SiHF₂-SiH₃ + HF₂⁻ + NH₄⁺ (aqueous Si–Si cleavage, Si cluster model) (3 additional explicit water molecules, 1 M preassociated etchant, alternative associative pathway, not the lowest path found) was studied in ωB97M-V/C-PCM//B3LYP-D4 (remark: this method missed its lab check), where its Gibbs energy barrier at 25 °C (largest rise from the reactants or any minimum reached first) equals 78.4 kJ/mol. Within binary-encounter-Bethe (BEB) theory on G0W0 levels//ωB97X-D3(BJ), gaseous TiF2Cl2 (name: dichlorodifluorotitanium) (remark: not checked against measurements) is found to have a peak total electron-impact ionization cross section of 11.7 Å² and an electron energy at the peak of the ionization cross section of 86 eV.